{"compound": "orthorhombic CuAg3V4O12", "space_group": "Immm", "system": "+1.5% biaxial strain parallel to (001)", "method": "PBEsol", "energy relative to the unstrained structure [meV atom⁻¹]": 5.574, "mean biaxial stress (tension positive) [GPa]": 6.278}
{"compound": "tetragonal Sr4PBiS", "space_group": "I4mm", "system": "at 1 GPa", "method": "r2SCAN", "calculated bandgap [eV]": 1.0}
{"compound": "SnTaMoS6", "space_group": "P3m1", "system": "at 3 GPa", "method": "MS-B86bl", "electronic density of states near the Fermi level (within about 0.2 eV) [states/eV per atom]": 0.319}
{"compound": "tetragonal TaRu3", "space_group": "I4/mmm", "method": "TPSS", "electronic density of states near the Fermi level (within about 0.2 eV) [states/eV per atom]": 1.036, "Fermi-surface average of v_F [10⁵ m/s]": 4.370}
{"compound": "Cu2CdHfSe4", "space_group": "I-42m", "system": "+1% uniaxial strain along [001], other dimensions held", "method": "PBEsol", "calculated direct gap E_g,dir [eV]": 1.037}
{"compound": "monoclinic Ti3Ni2AgAl15", "space_group": "Cm", "method": "PBEsol", "electronic density of states near the Fermi level (within about 0.4 eV) [states/eV per atom]": 0.515}
{"compound": "cubic Nb4Mn4Ni4Tl3Ga", "space_group": "P-43m", "system": "lattice parameters set to Nb4Mn4Ni4Al3Ga values", "method": "MACE-MPA-0 (machine-learned potential)", "bulk modulus B [GPa]": 229}
{"compound": "CaIrO3-type Ga2O3", "method": "MACE-MPA-0 (machine-learned potential)", "E_f [eV atom⁻¹]": -1.8, "experiment": "Ga2O3 (C2/m): formation enthalpy -259.9 kcal/mol (298 K)"}